Computed values

compound & case & theory & transition-state interatomic distance of the Co–O bond broken in the reaction, larger of two values [angstrom] & minimum possible magnitude of the imaginary frequency at the saddle point [cm^-1] \\
\hline
alpha-cristobalite SiO2 (101) surface, single silanol coverage 4.9 /nm² & reaction O-Co(acac)2* + H2O → O-Co(OH)(acac)* + Hacac (co-reactant's ligand exchange; following O-H* + Co(acac)3 → O-Co(acac)2* + Hacac; the grafted Co is bonded to one O and one OH of the surface), A = 1.63 nm² per surface cell & r2SCAN+rVV10 & 1.95 & 123 \\